Compound, Space group, Case, Method, Remark, Result
am-InGaZnO4 with a surface OH concentration of 6.9 per nm², -, "W atom (in C8H18N2W; bonded to 2 N, and to 2 O of the surface) of the adsorbed product of the step O-H* + O-W(NtBu)2(NMe2)* → (O)2W(NtBu)2* + HNMe2 (earlier: W(NtBu)2(NMe2)2 binds at O-H and loses NMe2 as HNMe2), surface coverage 0.86 nm⁻²", r2SCAN+rVV10, "one small patch, and a learned potential made the glass; the surface is metastable, as it has a lower form; the product may have lower forms", "smallest bond length d(W–N) 1.75 angstrom; largest bonded W–N distance 1.94 angstrom; shortest adsorbate–surface W–O distance 1.76 angstrom; distance from W to the farthest surface O atom bonded to it 1.87 angstrom; height along the surface normal, measured from the adsorbate-free slab's topmost heavy atom 0.1 angstrom"
"hydroxylated monoclinic HfO2(001), with 7.6 bridging OH per nm²", -, "Si atom (in Cl5Si2; bonded to 2 Cl and Si, and to 3 O of the surface) of the adsorbed product of the step O-H* + Si2Cl6 → O-Si(SiCl3)Cl2* + HCl (SiCl3 = trichlorosilyl), coverage 0.95 per nm²", PBEsol ΔSCF on r2SCAN+rVV10 geometries, "its lab check passed, but had no case like this; the product may have lower forms", BE(Si 2p3/2) relative to E_vac of the surface prior to adsorption (single-line experimental calibration) 107.02 eV
cubic ordered In0.25Al0.75As, P-43m, "S incorporated on the As sublattice, atomically ordered alloy, growth limit most favourable to defect formation, sulfur and arsenic chemical potentials of -1.71 and -0.7 eV, respectively, measured from the elements", r2SCAN with HSE06 band edges, not checked against measurements, defect formation energy of the +1 charge state for EF at the valence band edge -0.48 eV; defect formation energy of the -1 charge state for EF at the valence band edge 3.67 eV; energy of defect formation with the Fermi level at the gap centre 0.59 eV
RuSi, Pm-3m, "He migration by the interstitial mechanism, under 1 bar of He, as if the solution stayed dilute and no compound formed", PBEsol + harmonic transition-state theory on rescaled r2SCAN geometries and vibrations, not checked against measurements; the barrier differs much at the rougher settings that chose the path, log10 permeability in atoms/(m·s) at 100 °C -70.5; log10 permeability in atoms/(m·s) at 400 °C -31.7; log10 permeability in atoms/(m·s) at 800 °C -13.7